GW (G0W0 from HSE06) predicts that a neutral O interstitial defect in ordered HfSe1.5Te0.5 [Pm, #6] (supercell of 24 atoms) has a calculated widest band gap in the vicinity of the Fermi level of 1.244 eV and a calculated energy of the lowest unoccupied state relative to the highest occupied state of 1.244 eV.
DFT (r2SCAN) gives a neutral Cr antisite on the Pt site in CrMn2Pt [P4/mmm, #123] (32-atom cell, μi = μi(pure element)) (remark: doubtful: the cell may not be fully relaxed) a ΔEf of 1.2 eV.
SCAN predicts that a neutral missing Te atom in In2TeS4 [I4/m, #87] (supercell of 28 atoms) has a total magnetic moment per cell of 2 μ_B and a highest spin moment of any atom of 0.254 μ_B.
SevenNet-l3i5 (machine-learned potential) gives a neutral missing Ge atom in ordered Si0.5Ge0.5O2 [Cmmm, #65] (24-atom cell, μi = μi(pure element)) a ΔEf of 10.9 eV.
DFT (PBEsol) gives SnGe [C2/m] a volume per atom of 23 Å^3/atom.
rVV10 gives PbSnS2 [P2_1/c, #14] a volume per atom of 27 Å^3/atom.
hybrid DFT (HSE06) gives Pt substituting for W in SrWO4 [C2/c] (1 in 4) a calculated energy of the lowest unoccupied state relative to the highest occupied state of 1.657 eV, a total magnetic moment per cell of 2 μ_B and a highest spin moment of any atom of 0.591 μ_B.
PBEsol+DMFT gives N on the C site in Ni6In2C [P4/mmm, #123] (on 1 of 4 sublattice sites) a largest persistent d-electron local moment in the paramagnet of 0.159 μ_B and an instantaneous d-shell moment (maximum over sites) of 1.034 μ_B.
DFT (PBEsol) predicts that the EuI2 (010) surface [P2_1/c, #14] (8.1 Å thin film) has a highest spin moment of any atom of 6.937 μ_B.
WC gives the Cu8Sn (001) surface [I4/mmm, #139] (7.4 Å thin film) (remark: doubtful: the k-mesh, or the interpolation on it, may be too coarse) a workfunction of 4.4 eV.
DFT (PBEsol) predicts that Bi on the Sn site (site 1 of 2) in Pd12CuSn3 [P4/mmm, #123] (on 1 of 6 sublattice sites) has an energy of substitution of 1.1 eV.
DFT (r2SCAN) predicts that a neutral Cu antisite on the Pt site (next to 4 Cu and 8 Pt) in Pt3Cu2 [P4/m, #83] (platinum-rich, 30 atoms/cell) has a ΔEf of 0.1 eV.
DFT (PBEsol) predicts that a neutral Te antisite on the Y site (site 2 of 2) in Y6ZnTe3S2 [C2/m, #12] (36-atom cell, μi = μi(pure element)) has a ΔEf of 2.0 eV.
DFT (LDA) gives a neutral S-on-Se antisite in WMo3S6Se2 [Imm2] (24-atom cell, from the pure elements) (remark: doubtful: it includes the strain energy of another functional's geometry) a ΔEf of -0.6 eV.
DFT (r2SCAN) predicts that Zr on the Fe site (site 1 of 2) in Fe3O4 [Amm2, #38] (on 1 of 18 sublattice sites) has an a-axis length of 9.846 Å, a lattice constant b of 2.803 Å, a lattice constant c of 9.885 Å, a mean dopant–neighbour distance over the 6 closest atoms of 2.156 Å and a relative change in mean atomic volume of 1.389 %.
mBEEF predicts that Ca4TeSF4 [Cmmm, #65] (remark: doubtful) has an electron effective mass of 1.49 m₀.